Formula; Symmetry; Case; Method; Largest shift of a host atom [Å]
CMoN3Ti7; Cm; neutral Mo self-interstitial (Mo_i), 36 atoms/cell; r2SCAN; 1.002
CsCl-type NpAs; Pm-3m; neutral C interstitial, 32-atom cell; PBEsol; 0.272
V2Mo2Al3 intermetallic; R-3m; neutral antisite Mo on the Al sublattice (Mo_Al) (14-fold site), 28 atoms/cell; r2SCAN; 0.052
Hf3Ti2N5; I4/mmm; neutral H interstitial, 50-atom cell; r2SCAN; 0.157